## gaseous C6H4Cl (SMILES Clc1[c]cccc1)
ωB97M-V//ωB97X-D3(BJ) results
remark: not checked against measurements
adiabatic ionisation potential (AIP): 8.53 eV

## BN [F-43m, #216], vacancy-mediated gallium diffusion on the boron sublattice, path: the lowest for long-range travel, charge -3
r²SCAN results
remark: a rival form or path lies close; not checked against measurements
Em(ΔV/V0 = -1.5%, hydrostatic strain): 3.312 eV
Em(ΔV/V0 = +1.5%, hydrostatic strain): 3.290 eV
minimum hopping barrier among orientations at ε_biaxial = -2% in the (001) plane: 3.095 eV
minimum hopping barrier among orientations at ε_biaxial = +2% in the (001) plane: 3.086 eV
minimum hopping barrier among orientations at ε = -1% under uniaxial stress σ ∥ [110]: 3.287 eV
minimum hopping barrier among orientations at ε = +1% under uniaxial stress σ ∥ [110]: 3.263 eV

## Si, tin–sulfur complex (SnSi–SSi), net spin moment: 0 μB for charge +2, 1 μB for charge +1
r²SCAN results
remark: this method missed its lab check
charge-state transition level (+/2+) referenced to the VBM: 0.29 eV
charge-state transition level (+/2+) under the CBM: 0.48 eV

## butanal adsorbed on bare Mo(110), non-dissociative adsorption, θ = 0.89 nm⁻²
r²SCAN+rVV10 results
Bader charge on the adsorbate (net, positive for electron loss): -1.02 e
ΔΦ: -0.62 eV

## CoSi [P213, #198], zirconium-on-cobalt substitution (ZrCo)
r²SCAN results
remark: not checked against measurements; may not be converged with the cell's size; it's magnetic in only some functionals
formation energy relative to the most stable Zr site in the extreme Co-rich limit, where a native defect has zero formation energy: 3.65 eV
formation energy relative to the most stable Zr site in the extreme Si-rich limit, where a native defect has zero formation energy: 0.29 eV
formation energy above that of the most favorable Zr site, for chemical potentials at the middle of their allowed range: 1.97 eV

## a-InGaZnO4 model prepared by cooling at 3 K/ps, In atom (bonded to 5 O; 3.97 Å from the defect) at an O vacancy (charge +2; the missing O was bonded to 1 In, 1 Ga and 1 Zn; nearest metals Ga at 2.2 Å, In at 2.3 Å, Zn at 2.3 Å, Zn at 2.7 Å and Zn at 3.2 Å)
r²SCAN results
remark: such values missed their lab check, which had only other elements; a learned potential made the glass
¹¹⁵In quadrupolar coupling constant C_Q: -157 MHz
asymmetry parameter of the nuclear quadrupole interaction: 0.71

## stack of α-In2Se3-type Ga2Se3 (fourfold side down), α-In2Se3-type Ga2Se3 (fourfold side down) and α-In2Se3-type Ga2Se3 (fourfold side up) (bottom to top) in AbBcA BaAcB AcBbA stacking, stacking order: bottom → top, anions: uppercase
LDA results
remark: not checked against measurements; rough, as the gap is nearly or fully closed
mean on-site electrostatic potential of layer 2 with respect to that of layer 1 (layers labeled from the bottom): -927.2 mV
mean on-site electrostatic potential of layer 3 with respect to that of layer 2 (layers labeled from the bottom): 35.9 mV

## amorphous HfO2 with 6.7 F per nm², reaction Hf* + F* + SiI4(g) → HfI* + SiFI3(g) at a top Hf atom (originally bonded to 5 F and 1 O), 1.19 nm² cell
ωB97M-V//r²SCAN+rVV10 results
remark: not checked against measurements; one patch of a glass that a learned potential made; the surface is metastable, as it has a lower form
reaction energy ΔE for taking up the ligand: -0.36 eV

## free pair of neutral vanadium and iodine atoms, classical trajectories on the repulsive branch of the lowest potential curve found, at the stated c.m. energy
scalar-relativistic CCSD(T) results
remark: not checked against measurements
elastic momentum-transfer cross section Qm at 100 eV: 4.77 Å²
elastic momentum-transfer cross section Qm at 300 eV: 2.92 Å²
elastic momentum-transfer cross section Qm at 1000 eV: 1.49 Å²
elastic momentum-transfer cross section Qm at 3000 eV: 0.770 Å²

## reaction Ir(CH2CHCHCH2)Cp(g) → Ir(s) + 9/2 C2H2(g) + H2(g)
r²SCAN+rVV10//rev-vdW-DF2 results
remark: this method missed its lab check, putting depositions too far uphill
electronic energy of reaction: 9.44 eV
ΔG at 200 °C with each gas at 1 bar: 5.39 eV
ΔG at 300 °C with each gas at 1 bar: 4.66 eV
ΔG at 400 °C with each gas at 1 bar: 3.93 eV

## methylated amorphous SiO2 with 2.8 Si-CH3/nm² and 1.4 OH/nm² (model of SiOCH), reaction O-H* + Ru(EtCp)(dmpd) → O-Ru(EtCp)* + Hdmpd (Ru(EtCp)(dmpd) = (2,4-dimethylpentadienyl)(ethylcyclopentadienyl)ruthenium) at a full inhibitor layer of bis(dimethylamino)dimethylsilane (bound by SiMe2(NMe2)2 + H* → SiC4H12N* + C2H7N; 0.7 per nm²), in-plane cell area 1.45 nm²
rev-vdW-DF2//r²SCAN+rVV10 results
remark: not checked against measurements; one patch of a glass that a learned potential made; the slab may have a lower form; the top may be a constrained point on the way into the layer
transition-state energy relative to the separated reactants: 1.23 eV
shift of the transition-state energy by the inhibitor, inhibited less uninhibited surface, each at its best site: 0.75 eV

## NiGe [Pnma], slip by [001] on (010), between atomic planes 1.72 Å apart, axes b < a < c
LDA on r²SCAN geometries results
remark: not checked against measurements
unstable stacking-fault energy, relaxed only along the normal: 1819 mJ/m²

## gaseous TaCl4(acac), name: (acetylacetonato)tetrachlorotantalum
ωB97M-V//ωB97X-D3(BJ) results
positive-ion energy change on relaxing from the neutral's geometry: -0.62 eV
anion relaxation energy (E_relaxed − E_neutral geometry): -0.18 eV

## Zr5Sb3S [P63/mcm, #193], after r2SCAN structural relaxation
r²SCAN + Boltzmann transport with a constant relaxation time results
remark: this method missed its lab check on Hall coefficients for a constant mean free path; a component's sign depends on the scattering that is assumed; so anisotropic that a polycrystal's value can lie far from the mean
ordinary low-field Hall coefficient RH for B ∥ a at 295 K (negative for electrons): -0.927 ×10⁻¹⁰ m³/C
295 K low-field ordinary Hall coefficient (B along c, electrons negative, holes positive): 6.14 ×10⁻¹⁰ m³/C
ordinary Hall effect (OHE) coefficient averaged over orientations at 295 K (weak field, negative for electrons): 1.43 ×10⁻¹⁰ m³/C

## a-Al2O3 slab with 7.2 surface OH per nm², reaction C3H9OSi* + H2 → C3H10OSi + H* at a full inhibitor layer of hexamethyldisilazane (bound by SiMe3(NHSiMe3) + H* → SiC3H9* + SiC3H11N; 2.7 per nm²), at a gas pressure of 10 Pa, in a 1.11 nm² simulation cell
transition-state theory on rev-vdW-DF2//r²SCAN+rVV10 results
remark: r2SCAN+rVV10 missed its lab check on layers' densities and losses; one patch of a glass that a learned potential made; the slab has a lower form
Arrhenius activation energy referenced to the adsorbed state at 250 °C: 1.67 eV
log10 of the surface reaction rate constant relative to the adsorbed state, k in s⁻¹, T = 250 °C: -5.6
log10(k_−1/s⁻¹) for the reverse step at 250 °C: 7.9
activation energy from the local Arrhenius slope for gaseous product desorption at 250 °C: 0.97 eV
250 °C desorption rate constant of the gaseous product, as log10(k/s⁻¹): 9.1
log10 of the reaction probability at 250 °C: -19.0

## clean (111) surface of Cu2O, ligand transfer O* + Hacac → O-H* + acac*, which hands acac to a top Cu atom (originally bonded to 1 O), 1.24 nm² slab cell
r²SCAN+rVV10 results
remark: not checked against measurements
activation barrier relative to the adsorbed state: 0.06 eV
transition-state energy relative to the separated reactants: -1.41 eV
Eb,rev: 0.00 eV

## TiO2(001) (anatase, hydroxylated, terminal OH at 4.7 nm⁻²), adsorbed product of the step OH* + aniline → NHPh* + H2O, θ = 0.78 nm⁻²
r²SCAN on r²SCAN+rVV10 geometries results
remark: the real surface's full reconstruction is left out; the product may have lower forms
change in vacuum level on adsorption (after minus before): -0.32 eV

## adsorbate-free Sc2O3(111) (bixbyite), reaction Sc* + 3 HCOOH(g) → Sc vacancy holding 3 H + Sc(HCOO)3(g) at a top Sc atom (originally bonded to 5 O), 1.67 nm² slab cell
RPBE//r²SCAN+rVV10 results
remark: r2SCAN+rVV10 missed its lab check on which materials etch; the last uptake includes an O atom's return to its site
total reaction energy per atom removed: -0.49 eV

## bare (0001) face of cobalt, MoO2Cl2 adsorbed on a full inhibitor layer of ethanol (bound by EtOH → C2H5O* + ½ H2; 5.4 per nm²), less one molecule per cell,, in-plane cell area 1.47 nm²
optB88-vdW//r²SCAN+rVV10 results
remark: not checked against measurements; the reference layer relaxed to a lower form
molecular adsorption energy (negative if bound): -2.04 eV

## aqueous conversion of [Bi(C5H7O2)(H2O)6]²⁺ (dodecahedral, singlet, ligand bound by 2 carbonyl O) to [Bi(C5H7O2)(H2O)5]²⁺ (capped octahedral, singlet, ligand bound by 2 carbonyl O), balanced by liquid water; ligand, in any protonation state: acetylacetonate
ωB97M-V/SMD//B3LYP-D4 with 12 explicit outer waters and a learned potential's vibrations results
remark: not checked against measurements; unsure by about 10 kJ/mol
change in standard Gibbs free energy at 25 °C: 1.0 kJ mol⁻¹

## bare (0001) face of ruthenium, reaction toluidine → C7H8N* + H* (by N-H scission; toluidine = p-toluidine), in-plane cell area 1.01 nm²
optB88-vdW//r²SCAN+rVV10 results
remark: r2SCAN+rVV10 missed its lab check on barriers
activation energy from the adsorbed state: 0.96 eV
transition-state energy relative to the separated reactants: -1.90 eV

## dissociation of adsorbed RhF into adsorbed Rh and F on Rh(111) with 15.9 preadsorbed Si atoms per nm², slab cell with a surface area of 1.01 nm²
RPBE//rev-vdW-DF2 results
forward activation barrier from the adsorbed reactant: 0.27 eV
reverse activation barrier from the separately adsorbed products: 0.85 eV
ΔEa,app (covered − clean), with gas-phase reference states: -2.19 eV

## amorphous In-Ga-Zn oxide (In:Ga:Zn = 1:3:2), O atom (bonded to 1 In and 2 Ga at 1.87 to 2.20 Å), defect-free, quenched sample 1
LAK on r²SCAN geometries results
remark: such values missed their lab check; a learned potential made the glass
nuclear quadrupole coupling constant C_Q of ¹⁷O: 4.63 MHz

## BiPd [P63/mmc, #194], after r2SCAN structural relaxation
LAK + Boltzmann transport with a constant mean free path results
remark: the same calculation in r2SCAN missed its lab check
ordinary low-field Hall coefficient RH for B ∥ a at 295 K (negative for electrons): -1.14 ×10⁻¹⁰ m³/C
295 K low-field ordinary Hall coefficient (B along c, electrons negative, holes positive): -1.85 ×10⁻¹⁰ m³/C
ordinary Hall effect (OHE) coefficient averaged over orientations at 295 K (weak field, negative for electrons): -1.37 ×10⁻¹⁰ m³/C

## Ag [Fm-3m], Li on Ag's site at the top of the slip by 1/6[11-2] on (111)
PBEsol on r²SCAN geometries results
remark: not checked against measurements
segregation energy at the site closest to the fault plane (negative = bound): -0.004 eV
minimum segregation energy among sites near the fault, negative if attractive: -0.001 eV

## NiAl [Pm-3m], Au migration by the vacancy mechanism, on Al's site, paired with a vacancy of Al
r²SCAN results
remark: this method missed its lab check
Q at fixed vacancy concentration: 2.31 eV

## MoSi2(110) surface step C2H5(a) → CH3CH(a) + H(a) (tetragonal phase, Mo/Si-terminated)
rev-vdW-DF2 results
remark: not checked against measurements
energy of reaction with all species adsorbed separately: -0.09 eV

## amorphous multicomponent oxide with In, Ga and Zn cations in a mole ratio of 1:3:6, O atom (bonded to 1 In, 2 Ga and 1 Zn at 1.87 to 2.42 Å), defect-free, melt-quenched sample 4
LAK on r²SCAN geometries results
remark: such values missed their lab check; a learned potential made the glass
nuclear quadrupole coupling constant C_Q of ¹⁷O: 2.42 MHz

## gas-phase dissociative electron attachment e⁻ + GaH(OMe)2 → GaH(OMe)⁻ + OCH3
PBE0-D3(BJ)//ωB97X-D3(BJ) results
remark: not checked against measurements
thermochemical threshold at 0 K: 2.18 eV

## single Sr atom on free-standing graphene with an N-doped divacancy (4 rim C atoms replaced by N), at the energy maximum along the penetration reaction coordinate
r²SCAN+rVV10 results
perpendicular distance from the mid-plane of the sheet: 0.00 angstrom
Sr Bader charge: 1.59 e
Hirshfeld magnetic moment of Sr: 0.00 Bohr magnetons
total spin moment M_tot: 0 Bohr magnetons
shortest Sr-N distance: 2.26 angstrom
shortest Sr-C distance: 2.73 angstrom

## gas-phase dissociation ZnMe(iBu)⁺ → Zn(iBu)⁺ + CH3
ωB97M-V//ωB97X-D3(BJ) results
remark: not checked against measurements
dissociation energy at 0 K: 1.53 eV

## amorphous In-Ga-Zn oxide (In:Ga:Zn = 1:1:4), O atom (bonded to 1 In and 3 Zn at 1.96 to 2.22 Å), defect-free, quenched sample 1
LAK on r²SCAN geometries results
remark: such values missed their lab check; a learned potential made the glass
nuclear quadrupole coupling constant C_Q of ¹⁷O: -3.36 MHz